Calculated properties

We ran DFT-PBE on AlInGa6Sb8 (space group No. 216) and found that its ΔE_f is -0.15 eV atom⁻¹. We ran DFT-PBE on Cd5Se2Te3 (space group No. 8) and found that its ΔE_f is -0.51 eV atom⁻¹.